Simulation summary

* dried a-SiO2 with strained, exposed Si atoms and 1.4 free OH groups per nm², surface O atom (bonded to 2 Si, and to Hf of the adsorbate; 0.6 Å below the adsorbate-free surface's top heavy atom) beside intact adsorbed HfCp(NMe2)3, adsorbed at a surface density of 0.69 × 10¹⁴ per cm²: HSE06 ΔSCF on r²SCAN+rVV10 geometries (remark: its lab check passed, but had no case like this; one small patch, and a learned potential made the glass; the surface is metastable, as it has a lower form; partly dissociated, with a bond stretched by over 18%) O 1s binding energy (referenced to the vacuum level of the adsorbate-free surface, calibrated to one measured line) 537.02 eV, O 1s binding energy shift relative to the substrate peak -1.14 eV